Calculated properties

With CAM-B3LYP, we obtain for Bi2S2Se [R-3m] (+0.8% uniaxial strain along [1-100]) a computed smallest direct gap of 4.181 eV.

With evGW0@r2SCAN, we obtain for SnSi3 [P-4m2] (-1.5% uniaxial strain along [100]) a computed smallest direct gap of 0.885 eV.